Calculated properties

With r²SCAN+rVV10, we obtain for GaEt3 adsorbed on 4H-SiC(0001), with one H on each top Si atom (coverage 1.02 per nm², intact) a shortest nonbonded distance from Ga of the adsorbed species to H of the substrate surface of 2.64 Å.